DFT results

## F in an interstitial site at the commensurate B20 CoSi(001)/TiN(111) interface with Ti termination on the TiN side, most favourable interstitial site, a single solute atom per 1.15 nm², 6:15 in-plane cell ratio, misoriented by 0°, TiN strained 1.5%/-2.4%
r²SCAN results
remark: not checked against measurements; an idealized interface, with no sites tried inside the TiN; may not be fully relaxed; the host has moments that may be an artifact; the interface was relaxed in a higher electronic state
segregation energy relative to an interstitial site in bulk CoSi (negative = favourable): -4.84 eV

## interstitial H at the coincidence interface of B20 CoSi(001) with Ti(0001), 1 solute per 1.15 nm², 6:15 surface unit cell match, twist angle 0°, Ti strain 3.4% and -0.5%
RPBE results
remark: not checked against measurements; an idealized interface, with no sites tried inside the Ti; the partner has distorted; the interface was relaxed in a higher electronic state
E_seg at the most stable site, relative to a bulk CoSi interstitial site (negative = bound): -1.50 eV

## interstitial N at the coincidence interface of B20 CoSi(001) with O-terminated α-quartz SiO2(0001), most stable interstitial site, one solute atom per 1.54 nm², matched at 8:7 surface cells, rotated by 0°, SiO2 strained by 2.9% and 1.8%
r²SCAN results
remark: not checked against measurements; an idealized interface, with no sites tried inside the SiO2; the partner has distorted; the host has moments that may be an artifact; the interface was relaxed in a higher electronic state
segregation energy relative to an interstitial site in bulk CoSi (negative = favourable): -3.45 eV

## interstitial H at the coincidence interface of B20 CoSi(001) with bcc Ta(110), most stable interstitial site, one solute atom per 1.15 nm², matched at 6:15 surface cells, rotated by 1°, Ta strained by 2.7% and -3.2%
r²SCAN results
remark: not checked against measurements; an idealized interface, with no sites tried inside the Ta; the host has moments that may be an artifact; the interface was relaxed in a higher electronic state
segregation energy relative to an interstitial site in bulk CoSi (negative = favourable): -1.37 eV

## interstitial C at the coincidence interface of B20 CoSi(001) with two sheets of graphene, one solute atom per 0.77 nm², matched at 4:15 surface cells, rotated by 15°, graphene strained by 0.8% and -3%
r2SCAN+rVV10 results
remark: not checked against measurements; an idealized interface, with no sites tried inside the graphene; may not be fully relaxed; the host has moments that may be an artifact; the interface was relaxed in a higher electronic state
E_seg at the most stable site, relative to a bulk CoSi interstitial site (negative = bound): -2.62 eV

## interstitial H at the coincidence interface of B20 CoSi(001) with Ta-terminated WC-type TaN(0001), one solute atom per 1.54 nm², matched at 8:21 surface cells, rotated by 0°, TaN strained by -0.5% and -1.5%
GGA-PBEsol results
remark: not checked against measurements; an idealized interface, with no sites tried inside the TaN; the interface was relaxed in a higher electronic state
E_seg at the most stable site, relative to a bulk CoSi interstitial site (negative = bound): -0.78 eV

## interstitial H at the coincidence interface of B20 CoSi(001) with Ru(0001), one solute atom per 0.96 nm², matched at 5:15 surface cells, rotated by 11.6°, Ru strained by 2.5% and -1.4%
r²SCAN results
remark: not checked against measurements; an idealized interface, with no sites tried inside the Ru; the host has moments that may be an artifact; the interface was relaxed in a higher electronic state
E_seg at the most stable site, relative to a bulk CoSi interstitial site (negative = bound): -0.75 eV